First-principles data

When a single Mg adatom at a B step (with a triangular microfacet) of Au(111) is calculated with transition-state theory on r2SCAN+rVV10 (remark: this method missed its lab check on barriers; only a scale, as the barrier is under 3 kT), the terrace diffusion hop rate per path at 250 °C is 2e+11 s⁻¹ and the terrace diffusion hop rate per path at 400 °C is 3.3e+11 s⁻¹.
We ran transition-state theory on PBEsol with r2SCAN+rVV10's prefactor on an individual Ag adatom at the Re(0001) B-step with triangular microfacets (remark: the same calculation in r2SCAN+rVV10 missed its lab check on barriers) and found that its terrace diffusion hop rate per path at 25 °C is 2.4e+10 s⁻¹ and its terrace diffusion hop rate per path at 100 °C is 5.4e+10 s⁻¹.
We ran transition-state theory on r2SCAN+rVV10 with PBEsol's prefactor on an individual Ni adatom at the Pt(111) B-step with triangular microfacets (remark: this method missed its lab check on barriers; the slab's magnetism may be an artefact) and found that its terrace diffusion hop rate per path at 25 °C is 4.6e+07 s⁻¹, its terrace diffusion hop rate per path at 100 °C is 4.3e+08 s⁻¹, its terrace diffusion hop rate per path at 250 °C is 5.5e+09 s⁻¹ and its terrace diffusion hop rate per path at 400 °C is 2.2e+10 s⁻¹.
We ran transition-state theory on r2SCAN+rVV10 with PBEsol's prefactor on an isolated Al adatom at the A-type step (square microfacet) of Pd(111) (remark: this method missed its lab check on barriers; the adatom is metastable, as it's lower once it enters or rearranges the surface; the slab's magnetism may be an artefact; only a scale, as the barrier is under 3 kT) and found that its terrace diffusion hop rate per path at 400 °C is 2.4e+11 s⁻¹.